Computed values

With r²SCAN, we obtain for MgTe (No. 216) (uniaxial [110] strain of +1.2%) a strain energy of 0.570 meV/atom and an axial stress under uniaxial loading (tensile positive) of 0.452 GPa.

Calculations on GaTaO4 (No. 65) (uniaxial [100] strain of +1%) with GGA-PBEsol yield a strain energy of 1.669 meV/atom and an axial stress under uniaxial loading (tensile positive) of 5.275 GPa.

Calculations on MgAl2O4 spinel (No. 227) (biaxial ε_∥ = -2.4%, (111) plane) with PET-MAD-S 1.6+D3(BJ) (machine-learned potential) yield a strain energy of 16.02 meV/atom and a mean in-plane stress (negative in compression) of -11.83 GPa.

With GAM, we obtain for InAl4P4Sb (No. 160) (uniaxial [11-20] strain of -1.5%) a strain energy of 1.924 meV/atom and an axial stress under uniaxial loading (tensile positive) of -1.739 GPa.

With rVV10, we obtain for 1T-PtS2 (biaxial ε_∥ = +3%, (10-10) plane) a strain energy of 11.55 meV/atom and a mean in-plane stress (negative in compression) of 3.100 GPa.

Calculations on zinc-blende BeSe (No. 216) ([001], [110] shear strain component = +3.38%) with PET-OMAD-S (machine-learned potential) yield a strain energy of 3.865 meV/atom and a stress in shear of 2.168 GPa.

With LDA, we obtain for CsHF (No. 12) (uniaxial [100] strain of +0.75%) (remark: doubtful: it relaxed to a cell whose proportions differ from the given one's by over 8%) a strain energy of 0.231 meV/atom and an axial stress under uniaxial loading (tensile positive) of 0.420 GPa.

With GGA-PBEsol, we obtain for K2TaNbO6 (Imm2) (+2% biaxial strain in the (010) plane) a strain energy of 7.448 meV/atom and a mean in-plane stress (negative in compression) of 4.144 GPa.

Calculations on Ba2AgAuO4 (C2/m) (+2.25% shear strain between [100] and [001]) with PET-OMAD-S (machine-learned potential) yield a strain energy of 0.950 meV/atom and a stress in shear of 0.807 GPa.

With r²SCAN, we obtain for B2AsSb (P-4m2) (-2.25% uniaxial strain along [001], other dimensions held) a strain energy of 6.201 meV/atom and an axial stress under uniaxial loading (tensile positive) of -5.536 GPa.

Calculations on Li2O (No. 225) (uniaxial [001] strain of +4.5%) with PBEsol+D3(BJ) yield a strain energy of 10.20 meV/atom and an axial stress under uniaxial loading (tensile positive) of 9.172 GPa.

Calculations on LaPtI (P-3m1) (+2.25% biaxial strain in the (0001) plane) with rVV10 yield a strain energy of 6.018 meV/atom and a mean in-plane stress (negative in compression) of 1.276 GPa.

Calculations on InAl3P2Sb2 (No. 160) (biaxial ε_∥ = +0.5%, (0001) plane) with PET-OMat-S (machine-learned potential) yield a strain energy of 0.527 meV/atom and a mean in-plane stress (negative in compression) of 0.614 GPa.

With PET-OMAD-S (machine-learned potential), we obtain for Cu2HgSiSe4 (No. 121) (biaxial ε_∥ = -4.5%, (001) plane) a strain energy of 21.43 meV/atom and a mean in-plane stress (negative in compression) of -3.567 GPa.

With r²SCAN, we obtain for PbTiO3 (No. 11) (biaxial ε_∥ = +1.5%, (100) plane) a strain energy of 2.006 meV/atom and a mean in-plane stress (negative in compression) of 1.401 GPa.

Calculations on chalcopyrite AgAlTe2 ([110] axis strained by +1.6%, remaining dimensions unchanged) with r2SCAN+SOC yield a strain energy of 1.781 meV/atom and an axial stress under uniaxial loading (tensile positive) of 1.146 GPa.

With r²SCAN, we obtain for 2H delafossite CuAlO2 (biaxial ε_∥ = +1%, (11-20) plane) a strain energy of 2.849 meV/atom and a mean in-plane stress (negative in compression) of 4.880 GPa.

Calculations on BaPdO3 (P63mc) (+2.4% uniaxial strain along [11-20]) with GGA-PBEsol yield a strain energy of 2.530 meV/atom and an axial stress under uniaxial loading (tensile positive) of 2.226 GPa.

Calculations on LaLuY2O6 (Pm) (-1% uniaxial strain along [100]) with r²SCAN yield a strain energy of 0.540 meV/atom and an axial stress under uniaxial loading (tensile positive) of -1.228 GPa.

With PET-MAD-S 1.6 (machine-learned potential), we obtain for Li3Sc3Ag3Al2Ga (Imm2) (-1% biaxial strain in the (001) plane) a strain energy of 0.853 meV/atom and a mean in-plane stress (negative in compression) of -0.811 GPa.

Calculations on rock-salt InN (No. 225) (-2.4% biaxial strain in (110), no Poisson relaxation) with SOGGA yield a strain energy of 21.66 meV/atom and a mean in-plane stress (negative in compression) of -11.99 GPa.

Calculations on ZnGa2O4 spinel (uniaxial [111] strain of -0.5%) with GGA-PBEsol yield a strain energy of 0.224 meV/atom and an axial stress under uniaxial loading (tensile positive) of -1.385 GPa.

Calculations on double perovskite Sr2AlNbO6 (biaxial ε_∥ = +1%, (111) plane) with r²SCAN yield a strain energy of 2.702 meV/atom and a mean in-plane stress (negative in compression) of 3.901 GPa.

Calculations on CaC2-type BaO2 ([001], [110] shear strain component = +3%) with r²SCAN yield a strain energy of 1.496 meV/atom and a stress in shear of 0.934 GPa.